First-principles data

Formula; System; Method; Quantum efficiency at 248 nm [%]
high-pressure δ-O5V2; wavelength: 248, thickness: 2000, diameter: 80, bias: 5, gap: HSE06, bands: semilocal; a photodiode's simulation (drift-diffusion, with HSE06's gap and AMSET on r2SCAN's bands); 100